Simulation summary

formula & symmetry & method & result \\
\hline
Sr8Cr3RuO16 & I422, #97 & r2SCAN+U & ab-plane hole mass 1.6 m₀ \\
K2Li(NH2)3 & P4_2/m, #84 & r²SCAN & ab-plane hole mass 20 m₀; effective mass of holes in the c direction 14 m₀ \\
CdP4O11 & P-1 & r²SCAN & hole eff. mass (13° from ab-plane normal) 2.1 m₀; hole mass m_h at 9 degrees from [1−10] 4.7 m₀ \\
silver aluminum sulfide & R3m, #160 & r²SCAN & ab-plane hole mass 0.60 m₀; effective mass of holes in the c direction 1.2 m₀ \\